Computed values

When MoOBr2 (space group C2/c) is calculated with r2SCAN+U+rVV10, the K_0 is 46 GPa.
We ran r2SCAN+DMFT at 600 K, paramagnetic on Ba2Nb5O9 (space group P4/mmm) and found that its effective mass enhancement from dynamical mean-field theory is 1.15, its electronic specific heat coefficient γ per formula unit from dynamical mean-field theory is 7.4 mJ/(mol K²), its highest DMFT-calculated instantaneous local moment along the quantization axis is 1.53 Bohr magnetons, its largest long-lived local moment of the paramagnet along a single axis from dynamical mean-field theory is 0.13 Bohr magnetons and its energy gap from paramagnetic DMFT is 0.0 eV.